{"compound": "gas-phase abstraction SiH(N(CH3)2)3 + NH2 → Si(N(CH3)2)3 + NH3", "method": "ωB97X-D3(BJ)", "new N–H bond length in the second product [Å]": 1.01, "second-product Mayer bond order for the newly created N–H bond": 1.00, "Hirshfeld atomic charge of N in the second reaction product [e]": -0.33}